DFT results

GeAsSe (Pnna) / HSE06 hybrid DFT / calculated smallest valence-to-conduction band separation at the same k-point 2.38 eV
ordered Cd$_{0.5}$Zn$_{0.5}$S (P$\bar{4}$m2) / r2SCAN meta-GGA / calculated smallest valence-to-conduction band separation at the same k-point 1.93 eV